Calculated properties

AlLaSrO<sub>4</sub> (space group I4mm) | GGA-PBEsol | cell volume per atom 12.5 A^3/atom
VTiZrN<sub>3</sub> (space group P3m1), under biaxial strain of -1% in the (11-20) plane | GGA-PBEsol | lattice parameter along the a axis 3.021 Å | c lattice constant 7.303 Å | density 6.619 g/cm^3 | avg. NN distance r<sub>NN</sub> 2.095 Å | shortest Ti nearest-neighbour distance 2.079 Å | largest Ti–ligand distance in the first coordination shell 2.130 Å
PtNi7 (space group C2/m) | GGA-PBEsol | calculated energy band gap 0.00 eV
CrS<sub>2</sub> (space group Fd-3m), spin polarization neglected | GGA-PBEsol | cell volume per atom 14.8 A^3/atom
Cu<sub>2</sub>FBr (space group Pmmn) | PBE+D3 (remark: doubtful) | DOS near E<sub>F</sub> (about ±0.2 eV) 0.116 states/eV per atom
NbTa<sub>2</sub>HfN<sub>4</sub> (space group P-6m2), P-6m2 ordering, 40% unlike pairs | LDA | calculated energy band gap 0.00 eV
B2 CoAl (space group Pm-3m) | GGA-PBE | density 6.150 g/cm^3 | avg. NN distance r<sub>NN</sub> 2.470 Å | lattice parameter along the a axis 2.852 Å | mean distance d<sub>avg</sub> of the 8 nearest atoms from the Al site 2.470 Å [expt.: density 6.1 g/cm³, a = 2.87 Å (β, cP2)]
SnGe4Si7 (space group Cm), +0.75% uniaxial strain along [010] | mBJ | calculated direct band gap 0.922 eV